Simulation summary

Formula; System; Theory; Remark; Calculated dopant-induced band-gap change ΔE_g between host-derived band edges [eV]
InGaZnO4 (R3m) with [Tl_Zn] = 7.7×10²⁰ cm⁻³ (6.25% of all Zn sites); crystal with separate Ga and Zn layers, neutral dopants in a periodic supercell, undoped r2SCAN lattice parameters, without SOC; r2SCAN; the same calculation in HSE06 missed its lab check; -0.130
Sb-doped Zn2SnO4 (P4122) with 6.25% of the Sn sites substituted (7.7×10²⁰ cm⁻³); neutral dopants arranged periodically, fixed undoped r2SCAN cell, without spin-orbit interaction; TASK on r2SCAN geometries; the same calculation in HSE06 missed its lab check; -0.092
Mo-site-doped 2H-MoS2 (P63/mmc) with an atomic ratio V/(Mo + V) of 3.12% (5.8×10²⁰ cm⁻³); non-SOC calculation, bulk layered phase, ordered array of charge-neutral dopants, undoped lattice constants from r2SCAN+rVV10; TASK on r2SCAN+rVV10 geometries; "the same calculation in HSE06 missed its lab check; the band edge that is followed isn't the host's outermost in this method"; -0.049
InGaZnO4 in the R3m structure with 2.78% Br occupancy of the O positions (dopant density 1.4×10²¹ cm⁻³); Ga, Zn in separate layers, ordered array of neutral dopants, site adjacent to 1 Ga and 3 Zn atoms, undoped-host r2SCAN cell, site point group Cs, SOC off; LAK on r2SCAN geometries; the same calculation in HSE06 missed its lab check; 0.179
rutile GeO2 (P42/mnm) with Mo on 6.25% of the Ge sites (2.2×10²¹ cm⁻³); periodic array of neutral dopants, at the undoped r2SCAN lattice, no spin-orbit coupling; r2SCAN; "not checked against measurements; other states lie between the host-like edges"; 0.312
SiGe (space group F-43m) doped with 3.7×10²⁰ cm⁻³ Pb occupying 1.56% of the Ge sublattice; ordered alloy, periodic dopants in charge state q = 0, undoped lattice parameters from r2SCAN, w/o SOC; HSE06 on r2SCAN geometries; this method missed its lab check; -0.029
GaP (space group F-43m) doped with 3.9×10²⁰ cm⁻³ Si occupying 1.56% of the Ga sublattice; neutral dopants arranged periodically, fixed undoped r2SCAN cell, without spin-orbit interaction; TASK on r2SCAN geometries; the same calculation in HSE06 missed its lab check; -0.063
β-Ga2O3:Y (C2/m) with [Y] = 3.2×10²¹ cm⁻³ (8.33% of the Ga sites); ordered array of neutral impurities, 6 nearest-neighbor O, pure host's r2SCAN lattice, spin-orbit coupling neglected; r2SCAN; the same calculation in HSE06 missed its lab check; 0.328
hexagonal 2H-MoS2 (P63/mmc) with Mo sites 4.17% occupied by Re (7.7×10²⁰ dopants/cm³); non-SOC calculation, bulk layered phase, ordered array of charge-neutral dopants, undoped lattice constants from r2SCAN+rVV10; r2SCAN on r2SCAN+rVV10 geometries; the same calculation in HSE06 missed its lab check; -0.012
P-4m2 phase of Si3Ge with lead substituted for 6.25% of its germanium atoms (7.5×10²⁰ dopants per cm³); ordered alloy, periodic dopants in charge state q = 0, undoped lattice parameters from r2SCAN, w/o SOC; LAK on r2SCAN geometries; the same calculation in HSE06 missed its lab check; -0.110
hexagonal 2H-MoSe2 (P63/mmc) with Se sites 1.56% occupied by Cl (5.0×10²⁰ dopants/cm³); bulk, supercell with neutral dopants, fixed undoped r2SCAN+rVV10 lattice, Wyckoff site symmetry 3m, spin-orbit coupling omitted; LAK on r2SCAN+rVV10 geometries; "the same calculation in HSE06 missed its lab check; another form is close in energy, and other methods may prefer it"; -0.052
ZnTe (space group F-43m) doped with 2.8×10²⁰ cm⁻³ Al occupying 1.56% of the Zn sublattice; neutral dopant repeated periodically, cell clamped at the dopant-free r2SCAN+rVV10 lattice, SO coupling ignored; TASK on r2SCAN geometries; the same calculation in HSE06 missed its lab check; -0.016
AlSb (space group F-43m) doped with 2.7×10²⁰ cm⁻³ Si occupying 1.56% of the Sb sublattice; neutral dopant repeated periodically, cell clamped at the dopant-free r2SCAN+rVV10 lattice, SO coupling ignored; TASK on r2SCAN geometries; the same calculation in HSE06 missed its lab check; -0.026